Simulation summary

| Compound | Case | Method | Remark | Result |
|---|---|---|---|---|
| W(110)-(2×1)-O (θ = 1/2, 3-fold hollow sites) | surface W atom (bonded to 2 O and 10 W, and to Cl of the adsorbate; 1.1 Å below the adsorbate-free surface's top heavy atom) beside reacted HfCl4 (split into Cl3Hf (on O and W) and Cl (on W)), coverage 0.88 per nm² | RPBE ΔSCF on r²SCAN+rVV10 geometries | its lab check passed, but had no case like this; other products may be lower | W 4f7/2 BE (vs. E_F, one-point calibration to experiment) 31.94 eV; E_B(W 4f7/2) − E_B(substrate W 4f7/2) 0.55 eV |
| aminated monoclinic HfO2(001), with 3.8 bridging NH2 and 3.8 bridging OH per nm² | W atom (in F5W; bonded to 5 F, and to N and O of the surface) of reacted WF6 (split into F5H2NW (with NH2 from the slab, on Hf and O) and F (on Hf)), coverage 0.95 per nm² | r²SCAN ΔSCF on r²SCAN+rVV10 geometries | its lab check passed, but had no case like this; the surface is metastable, as it has a lower form; its calibration, in a metal, may not carry over; other products may be lower; less sure, as electrons probably drifted into a level that the hole pulls down; functionals disagree widely; less sure for a transition metal in a compound | W 4f7/2 core ionization energy (relative to the vacuum level of the surface with no adsorbate, calibrated using one experimental peak) 41.35 eV |
| bare Ta(110) | W atom (in ClW; bonded to Cl, and to 4 Ta of the surface) of reacted WCl5 (split into ClW (on Ta) and 4 × Cl (on Ta)), coverage 0.81 per nm² | PBEsol ΔSCF on r²SCAN+rVV10 geometries | its lab check passed, but had no case like this; its calibration, in a metal, may not carry over; other products may be lower; less sure for a transition metal in a compound | W 4f7/2 BE (vs. E_F, one-point calibration to experiment) 30.57 eV |
| pristine copper (111) substrate | W atom (in Cl3W; bonded to 3 Cl, and to 4 Cu of the surface) of the adsorbed product of the step WCl4* → WCl3* + Cl* (earlier: WCl5 dissociates at its bond to Cl), coverage 1.14 per nm² | RPBE ΔSCF on r²SCAN+rVV10 geometries | its lab check passed, but had no case like this; its calibration, in a metal, may not carry over; the product may have lower forms; about the mean of a spin-split line; less sure for a transition metal in a compound | W 4f7/2 BE (vs. E_F, one-point calibration to experiment) 32.07 eV |
| bare TiN(100) | W atom (in C10H24N3W; bonded to 3 N, and to N of the surface) of the adsorbed product of the step W(NtBu)2(NMe2)2 → W(NtBu)2(NMe2)* + NMe2*, coverage 0.86 per nm² | r²SCAN ΔSCF on r²SCAN+rVV10 geometries | its lab check passed, but had no case like this; its calibration, in a metal, may not carry over; the product may have lower forms; less sure for a transition metal in a compound | W 4f7/2 BE (vs. E_F, one-point calibration to experiment) 32.51 eV |
| monoclinic HfO₂(010) sandwiched between W(110) electrodes | W atom (bonded to 1 O at 2.31 Å and 10 W at 2.58 to 3.25 Å; bonded to the added O; 2.2 Å into the electrode from the electrode's outer plane) at interstitial O (2.5 Å into the electrode from the electrode's outer plane) in a stack | LAK ΔSCF on r²SCAN geometries | atoms' shifts narrowly missed their lab check; one small model of the interface | Fermi-level-referenced W 4f7/2 binding energy (calibrated with one measured line) 31.42 eV; W 4f core-level shift (CLS) referenced to the mean binding energy within the electrode in the absence of the defect 0.34 eV |
| pristine cobalt (0001) substrate | W atom (in Cl4W; bonded to 4 Cl, and to 4 Co of the surface) of the adsorbed product of the step WCl5 → WCl4* + Cl*, coverage 1.19 per nm² | r²SCAN ΔSCF on r²SCAN+rVV10 geometries | its lab check passed, but had no case like this; the program warned about the relaxation's electronic state; its calibration, in a metal, may not carry over; the product may have lower forms; about the mean of a spin-split line; may include a change of magnetic state; less sure for a transition metal in a compound | W 4f7/2 BE (vs. E_F, one-point calibration to experiment) 31.98 eV |
| OH-terminated α-cristobalite SiO₂(101) bearing 4.9 single Si–OH groups per square nanometer | W atom (in Cl3HSW; bonded to 3 Cl and S, and to O of the surface) of the adsorbed product of the step O-WCl4* + H2S → O-WCl3(SH)* + HCl (earlier: WCl5 binds at O-H and loses Cl as HCl), coverage 0.61 per nm² | HSE06 ΔSCF on r²SCAN+rVV10 geometries | its lab check passed, but had no case like this; its calibration, in a metal, may not carry over; the product may have lower forms; about the mean of a spin-split line; less sure for a transition metal in a compound | W 4f7/2 core ionization energy (relative to the vacuum level of the surface with no adsorbate, calibrated using one experimental peak) 41.43 eV |